DFT results

L12 TaIr3 (space group Pm-3m); HSE; DOS within ~0.4 eV of E_F 0.222 states/eV per atom
CrSCl (chromium sulfide chloride) (space group P3m1), 2D slab, 1 layer; r2SCAN+rVV10 (remark: doubtful); ionisation energy 7.01 eV